Calculated properties

Within optB88-vdW//rev-vdW-DF2, H atom transfer from adsorbed CH4 to the Si-terminated C54-TiSi2(111) surface, leaving CH3* (remark: not checked against measurements) is found to have a reaction energy for separately adsorbed reactants and products of 0.22 eV.

An O atom (bonded to 1 In, 1 Ga and 1 Zn; to 2 Ga and 1 Zn without the defect; 3.78 Å from the defect) at an O vacancy (charge +2; the missing O was bonded to 3 In and 1 Zn; nearest metals In at 2.2 Å, In at 2.4 Å, In at 2.8 Å, In at 3.3 Å and Zn at 3.5 Å) in InGaZnO4 in a low-density amorphous state at 5.53 g/cm³ was studied in HSE06 on r2SCAN geometries (remark: such values missed their lab check; a learned potential made the glass; includes a lasting rearrangement of the glass), where its ¹⁷O QCC (C_Q) equals 6.11 MHz.

gaseous C2F5Br (name: bromopentafluoroethane) was studied in B2GP-PLYP-D3(BJ)//ωB97X-D3(BJ) (remark: not checked against measurements), where its adiabatic electron affinity equals 1.06 eV and its vertical detachment energy of the anion equals 3.32 eV.

Within r2SCAN+rVV10//rev-vdW-DF2, CO2 adsorbed on Mo(110) with a precoverage of 10.7 CO nm⁻² (slab area 1.12 × 10⁻¹⁴ cm² per cell) (remark: the same calculation in rev-vdW-DF2 missed its lab check on clean surfaces; it binds differently on the clean surface) is found to have a change in adsorption energy relative to the clean surface (positive = weaker binding) of 1.61 eV.

Within r2SCAN on r2SCAN+rVV10 geometries, a C atom (in C2H5Zn; bonded to 3 H and C) of the adsorbed product of the step O-H* + ZnEt2 → O-ZnEt* + C2H6 on hydroxylated anatase TiO2(001), with 4.7 terminal OH per nm² (coverage 0.78 per nm²) (remark: the real surface's full reconstruction is left out; the product may have lower forms) is found to have an atoms-in-molecules (AIM) charge on C in the ground state of -0.02 e, a Bader charge on C in the core-hole state, including the charge of the hole of -1.07 e and a change in adsorbate Bader electron population from the ground state to the core-hole state (overestimates electron transfer) of 0.10.

A substitutional palladium impurity in cubic diamond (C) (q = -1, spin state 2S = 3) was studied in r2SCAN meta-GGA, where its shortest Pd–C distance around Pd (×4) equals 1.87 Å and its k_stretch(Pd–C) for the 4 nearest C atoms equals 24.8 eV/Å².

Within transition-state theory on rev-vdW-DF2//r2SCAN+rVV10, the reaction [C2H5O]* + Ru(PhEt)(Et-chd) → [C2H5O]Ru(PhEt)* + Et-chd (Ru(PhEt)(Et-chd) = (1-ethyl-1,4-cyclohexadiene)(ethylbenzene)ruthenium) at a full inhibitor layer of ethanol (bound by EtOH → C2H5O* + ½ H2; 5.7 per nm²) on bare Ru(0001) (1.57 nm² cell, gas at 10 Pa) (remark: not checked against measurements; from a constrained structure, not a true saddle; the products lie above the transition state; with estimated vibrations) is found to have a log10(r_net / s⁻¹) per site at 150 °C, competing reactions neglected of -33.3, a log10(r_net / s⁻¹) per site at 250 °C, competing reactions neglected of -26.9 and a log10(r_net / s⁻¹) per site at 350 °C, competing reactions neglected of -22.5.

the NiSi(111) slab with one H atom substituted at the Ni site 0.3 Å below its Ni/Si-terminated surface (axes b < a < c, H sits at the side of the vacancy, whose formation is included) was studied in BEEF-vdW on rescaled rev-vdW-DF2 geometries (remark: the same calculation in rev-vdW-DF2 missed its lab check on pure metals), where its substitution energy (H taken from gaseous ½ H2, Ni returned to ferromagnetic solid Ni) equals 0.95 eV and its E_seg (vs. equivalent site 4.0 Å deep, negative when this site is preferred) equals -1.66 eV.

ZnO (P63mc) with Sb on 2.78% of the Zn sites (1.2×10²¹ cm⁻³) (periodic array of neutral dopants, at the undoped r2SCAN lattice, site symmetry 3m, no spin-orbit coupling) was studied in TASK on r2SCAN geometries (remark: not checked against measurements; another form is close in energy, and other methods may prefer it; one dopant per cell can't show mixed charge states), where its free-electron count per dopant equals 1.

gaseous [ZnF2]2 (name: zinc difluoride dimer) was studied in ωB97M-V without VV10//ωB97X-D3(BJ), where its electric dipole moment equals 0.00 D.

A Zn atom (neighbours O at 1.89, 1.92, 2.05 and 2.32 Å; nearest metal Zn at 2.83 Å; 2.7 Å from the defect) at an O vacancy (charge +2; the missing O was bonded to 1 In and 3 Zn; nearest metals Zn at 1.9 Å, In at 2.6 Å, Zn at 2.7 Å, Zn at 2.7 Å and Zn at 3.1 Å) in amorphous InZnO_x (In/Zn = 1/3) was studied in HSE06 on r2SCAN geometries (remark: such values missed their lab check; a learned potential made the glass; the sign means little, as η is near 1), where its ⁶⁷Zn NMR quadrupolar coupling parameter C_Q equals -31.0 MHz and its electric field gradient asymmetry parameter equals 0.93.

Within rev-vdW-DF2, the elementary step Mo(NH)F3* → Mo(NH)F2* + F* on β-Mo2N(001) (Mo/N termination) (remark: this method puts whole depositions too far uphill) is found to have a reaction energy for separately adsorbed reactants and products of 0.45 eV.